tetragonal Rb₂ScSi₄O₁₀F (I4/m), holes in the valence band
functional: HSE06 + spin-orbit coupling
maximum power factor per unit relaxation time (PF/τ) at 300 K: 9.3 ×10¹⁰ W/(m K² s)
maximum power factor per unit relaxation time (PF/τ) at 600 K: 11 ×10¹⁰ W/(m K² s)
maximum power factor per unit relaxation time (PF/τ) at 900 K: 10 ×10¹⁰ W/(m K² s)

orthorhombic hafnium dioxide (HfO₂) (Pmn2₁), at 300 K
functional: r²SCAN
frequency below which phonons contribute 50% of κ_L in 100 nm grains: 118 cm-1
frequency below which phonons contribute 90% of κ_L in 100 nm grains: 374 cm-1

Ba2BiInO6 (Fm-3m)
functional: r²SCAN
remark: has imaginary modes
largest imaginary phonon frequency: -106 cm-1

HfTi2N4 (Cmcm)
functional: r2SCAN + spin-orbit coupling
remark: The undoped crystal's own electrons and holes change the coefficient by 10 μV/K or more up to 10²¹ per cm³ at 300 K, up to 10²¹ at 600 K and up to 10²¹ at 900 K, and the second set's often at heavier doping and lower temperature too. Those values hang on the overlap, and on giving electrons and holes the same relaxation time. r2SCAN can close a real gap. HSE06 gives these bands no gap
300 K intrinsic carrier concentration: 3.6e+20 cm^-3
600 K intrinsic carrier concentration: 3.9e+20 cm^-3
900 K intrinsic carrier concentration: 4.5e+20 cm^-3

MoO3 (R3c), electrons
functional: HSE06 + spin-orbit coupling
Seebeck coefficient α for a doping density of 1e+18/cm³ at 600 K: -750 uV/K
Seebeck coefficient α for a doping density of 1e+19/cm³ at 600 K: -552 uV/K
Seebeck coefficient α for a doping density of 1e+20/cm³ at 600 K: -355 uV/K
Seebeck coefficient α for a doping density of 1e+21/cm³ at 600 K: -173 uV/K

full-Heusler Fe₂TiSi, at 300 K
functional: r²SCAN
50% quantile of the κ_L-weighted phonon frequency distribution: 209 cm-1
90% quantile of the κ_L-weighted phonon frequency distribution: 305 cm-1

tetragonal Ba₂Sr₂As₂O (I4/mmm)
functional: r2SCAN+rVV10
F_vib including zero-point energy at 50 K: 24 meV/atom
F_vib including zero-point energy at 100 K: 17 meV/atom
F_vib including zero-point energy at 200 K: -9 meV/atom
F_vib including zero-point energy at 298 K: -46 meV/atom
F_vib including zero-point energy at 600 K: -204 meV/atom
F_vib including zero-point energy at 1000 K: -473 meV/atom

Ba2Sr2Bi2Se (I4/mmm)
functional: r2SCAN+rVV10 and r2SCAN
frequency of the most intense IR-active phonon: 54 cm-1
intensity of the strongest IR band: 332 km/mol
total integrated IR intensity: 1368 km/mol
largest ω_LO among the polar modes: 266 cm-1

Te2O5 (P21), at 300 K
functional: r²SCAN
median group velocity v_g of the heat carriers in the direction of maximum thermal conductivity: 2.1 km/s
median τ of heat-carrying phonons along the κ_max direction: 20 ps

tetragonal Ag₂BeSnSe₄ (I4̄2m)
functional: HSE06 + spin-orbit coupling
Seebeck coefficient α at 600 K without doping: -348 uV/K
Seebeck coefficient α at 900 K without doping: -244 uV/K

InAlP2 (I-42d), holes
functional: r2SCAN + spin-orbit coupling
maximum power factor per unit relaxation time (PF/τ) at 300 K: 17 ×10¹⁰ W/(m K² s)
maximum power factor per unit relaxation time (PF/τ) at 600 K: 50 ×10¹⁰ W/(m K² s)
maximum power factor per unit relaxation time (PF/τ) at 900 K: 87 ×10¹⁰ W/(m K² s)

orthorhombic CsCu₂Br₃ (Cmcm), holes in the valence band
functional: HSE06 + spin-orbit coupling
maximum power factor per unit relaxation time (PF/τ) at 300 K: 5.2 ×10¹⁰ W/(m K² s)
maximum power factor per unit relaxation time (PF/τ) at 600 K: 10 ×10¹⁰ W/(m K² s)
maximum power factor per unit relaxation time (PF/τ) at 900 K: 12 ×10¹⁰ W/(m K² s)

monoclinic BaI₂·2H₂O (C2/c)
functional: r²SCAN
atomic volume: 18.9 Å3/atom

tetragonal Ir₂ZnAl (P4/mmm)
functional: PBEsol + spin-orbit coupling
phonon cutoff energy: 48 meV

monoclinic Ag₂SiSe₃ (P2₁/c)
functional: HSE06 + spin-orbit coupling
900 K intrinsic carrier concentration: 1.8e+15 cm^-3

rhombohedral ZnAlPSe (R3m), mobile electrons
functional: r2SCAN + spin-orbit coupling
maximum power factor per unit relaxation time (PF/τ) at 300 K: 8.7 ×10¹⁰ W/(m K² s)
maximum power factor per unit relaxation time (PF/τ) at 600 K: 30 ×10¹⁰ W/(m K² s)
maximum power factor per unit relaxation time (PF/τ) at 900 K: 66 ×10¹⁰ W/(m K² s)

tetragonal MgInAlO₄ (P4₁22)
functional: r²SCAN
ion-clamped dielectric constant: 3.52
ionic part of the relative permittivity: 6.03
refraction index: 1.88
optical anisotropy Δn: 0.002
R (below E_g): 0.093
electronic polarizability: 8.25 Å³ per formula unit

rhombohedral ZnAl₁₀O₁₆ (R3m)
functional: r²SCAN
frequency of the most intense Raman mode: 284 cm-1
percentage contribution of the strongest mode to the total integrated Raman intensity: 18
scattering efficiency of the strongest Raman line: 5.1 ×10⁻⁹ per cm per sr
Raman scattering efficiency integrated over the whole spectrum: 29 ×10⁻⁹ per cm per sr
directionally averaged high-frequency permittivity: 3.04

tetragonal AgZn₂AlS₄ (I4̄2m)
functional: r²SCAN
remark: without LO-TO splitting
maximum zone-center phonon frequency (no LO-TO splitting): 447 cm-1

EuB2O4 (Pbcn)
functional: r2SCAN and HSE06
largest ω_LO among the polar modes: 1591 cm-1

monoclinic lanthanum vanadium trioxide (LaVO₃) (P2₁/c)
functional: PBEsol+U
frequency of the most intense IR-active phonon: 363 cm-1
intensity of the strongest IR band: 876 km/mol
total integrated IR intensity: 5261 km/mol
largest ω_LO among the polar modes: 660 cm-1

monoclinic Cu₂MgSiTeSe₃ (Cm)
functional: r²SCAN
dimensionless Fröhlich coupling strength for electrons: 0.223
conduction-band polaron binding energy: 7.8 meV
electron polaron mass: 0.17 m_e
α_h: 0.458
polaron binding energy for holes: 16 meV
averaged LO-phonon energy E_LO: 35 meV

CaIn2TiO6 (R3)
functional: r²SCAN
one-dimensional r.m.s. amplitude of vibration of calcium atoms at 0 K: 0.046 Å
one-dimensional r.m.s. amplitude of vibration of indium atoms at 0 K: 0.034 Å
one-dimensional r.m.s. amplitude of vibration of titanium atoms at 0 K: 0.039 Å
one-dimensional r.m.s. amplitude of vibration of oxygen atoms at 0 K: 0.055 Å

orthorhombic Cu₃VTe₂Se₂ (Cmm2), at 300 K
functional: r²SCAN
lattice thermal conductivity along the a axis: 6.4 W/m·K
lattice contribution to the b-axis thermal conductivity: 6.1 W/m·K
lattice part of the thermal conductivity along c: 5.8 W/m·K